We ran rev-vdW-DF2 on TiMnTe4 (space group C2/m, no. 12) (at a pressure of 2 GPa) and found that its N(E) within ~0.2 eV of EF is 0.631 states/eV per atom, its degree of spin polarisation around EF is -7.78 % and its largest local magnetic moment (spin contribution) is 2.751 μ_B. When Mg2Ag3PdAl4 (space group P1, no. 1) (+2.4% strain applied along the [100] axis) is calculated with DFT (PBEsol), the N(E) within ~0.2 eV of EF is 0.297 states/eV per atom, the elastic strain energy is 2.647 meV per atom and the uniaxial tensile stress (negative in compression) is 1.836 GPa. When MnFeGe (space group Pmmn, no. 59) is calculated with DFT (PBEsol), the N(E) within ~0.2 eV of EF is 0.595 states/eV per atom, the degree of spin polarisation around EF is -43.41 % and the largest local magnetic moment (spin contribution) is 2.705 μ_B. We ran rSCAN on Pd2Al (space group P63/mmc) (on the lattice of Pd2Pb) and found that its N(E) within ~0.2 eV of EF is 0.378 states/eV per atom.